{"compound": "GaPSe4", "space_group": "I-4", "system": "-3.6% biaxial strain in the (001) plane", "method": "GW (G0W0@PBE)", "theoretical smallest valence-to-conduction band gap at the same k-point [eV]": 2.909}
{"compound": "cubic strontium titanium trioxide", "system": "-0.75% biaxial strain in the (001) plane", "method": "PBEsol", "remark": "doubtful", "harmonic mean of the directional hole effective masses [m0]": 1.136}